DFT results

Compound  Space group  Method  Minimum direct CB1–CB2 splitting near the CBM (HSE06, up to 5 eV) [eV]
magnesium zinc sulfide Mg2ZnS3  Cc, monoclinic  HSE06  1.24